[HSE06+D3(BJ)] Ta2W2S7Te [P3m1], V_S⁰ (site 5 of 7), pure-element reservoirs, 36-atom supercell (remark: doubtful: it includes the strain energy of another functional's geometry): E_f = 3.32 eV
[r2SCAN+D3(BJ)-ATM] InAl6Sb7 [R3m], V_Sb⁰ (site 1 of 7), pure-element reservoirs, 42-atom supercell (remark: doubtful: it includes the strain energy of another functional's geometry): E_f = 4.12 eV
[r2SCAN+D3(BJ)-ATM] ordered Ga0.125Al0.875P [P3m1], V_P⁰ (site 2 of 8), pure-element reservoirs, 48-atom supercell: E_f = 4.63 eV
[TM] Zr2TiNi9 [P4/mmm], Zr_Ni⁰ (site 3 of 4), pure-element reservoirs, 48-atom supercell (remark: doubtful: it includes the strain energy of another functional's geometry): E_f = 2.27 eV